We ran r2SCAN+U on cubic Ni₂HfO₄ (nickel hafnium oxide) [Fd-3m] and found that its shear modulus is 59 GPa and its Young's modulus is 159 GPa. When α-MgSO₄ is calculated with r2SCAN meta-GGA, the shear modulus is 56 GPa and the Young's modulus is 134 GPa. When triclinic Sr₅Cr₃F₁₉ (strontium chromium fluoride) [P1] is calculated with r2SCAN meta-GGA, the volume is 13.7 Å³ per atom. We ran r2SCAN+rVV10 on monoclinic LaAsP₄ [P2₁/m] and found that its bulk modulus is 60 GPa.